Calculated properties

sinoite (disilicon dinitride oxide), complex of a P atom occupying a Si lattice site and a P atom occupying a Si lattice site (P_Si–P_Si), charge state 0, C1 symmetry by PBEsol at r²SCAN's lattice -> shortest P–N bond length at the defect 1.542 angstrom